transition-state theory on rev-vdW-DF2//r2SCAN+rVV10 gives the reaction O-SiH2Me* + O3 → O-SiH2(OOOMe)* (oxidant's insertion; following O-H* + SiH3Me → O-SiH2Me* + H2; the grafted Si is bonded to one O of the surface) on α-cristobalite SiO2(101) with 4.9 single silanols per nm² (1.63 nm² cell) (remark: not checked against measurements; a lower path may exist; one determinant describes ozone poorly) a log10 of the rate in s⁻¹ per unoccupied site for gas-phase reactant at 1 Torr crossing the barrier at 100 °C of -5.8, a log10 of the rate in s⁻¹ per unoccupied site for gas-phase reactant at 1 Torr crossing the barrier at 200 °C of -4.2, a log10 of the rate in s⁻¹ per unoccupied site for gas-phase reactant at 1 Torr crossing the barrier at 300 °C of -3.2, a log10 of the rate in s⁻¹ per unoccupied site for gas-phase reactant at 1 Torr crossing the barrier at 400 °C of -2.4, a log10 of the rate constant in s⁻¹ from the adsorbed state at 100 °C of 1.7 and a log10 of the rate constant in s⁻¹ from the adsorbed state at 200 °C of 3.8.
transition-state theory on HSE06-D3(BJ)//r2SCAN+rVV10 with a CCSD(T) cluster correction predicts that the reaction SnH4(g) + H* → SnH3* + H2(g) (exchange with a surface group; the two bonds swap partners) at a surface Ge atom on H-covered Ge(001)-2×1 (2.56 nm² cell) (remark: not checked against measurements) has a log10 of the rate in s⁻¹ per unoccupied site for gas-phase reactant at 1 Torr crossing the barrier at 300 °C of -12.6, a log10 of the rate in s⁻¹ per unoccupied site for gas-phase reactant at 1 Torr crossing the barrier at 400 °C of -10.3, a log10 of the rate in s⁻¹ per unoccupied site for gas-phase reactant at 1 Torr crossing the barrier at 500 °C of -8.5, a log10 of the rate constant in s⁻¹ from the adsorbed state at 300 °C of -5.7, a log10 of the rate constant in s⁻¹ from the adsorbed state at 400 °C of -3.1 and a log10 of the rate constant in s⁻¹ from the adsorbed state at 500 °C of -1.1.